DFT results

Calculations on the band of the Si-O stretch of OH bonded to Si (mixed with the bend of OH bonded to Si; motion of the slab's own bonds; one mode per cell) at the reacting site before the step Hf-O-H* + Hf(NMe2)4 → Hf-O-Hf(NMe2)3* + HNMe2 (earlier: HfCl4 binds at O-H and loses Cl as HCl, then H2O replaces the grafted group's Cl with OH, releasing HCl (three times)) on hydroxylated (101) face of α-cristobalite SiO<sub>2</sub> with 4.9 OH nm⁻² present as single silanols (in-plane cell area of 1.6 nm²) with r²SCAN+rVV10 yield an average bond length for the stretching mode of 1.614 Å, an axial component of the bond's Cartesian interatomic force constant of 28.0 eV/Å² and a relative weight of the specified vibration in the band of 48 %. Calculations on the band of the rock of SiH2 bonded to Ge and Si (mixed with the rock of SiH3 bonded to Si; one mode per cell) at the reacting site after the step Si2H6(g) → Si2H5* + H* (at neighbouring atoms of two dimers in one row (bare Ge and bare Ge)) on adsorbate-free Ge(001)-(2x1) (in-plane cell area of 2.6 nm²) with r²SCAN+rVV10 (remark: not checked against measurements; the product may have lower forms) yield an infrared intensity per cell for polarization perpendicular to the surface of 0.2 km/mol.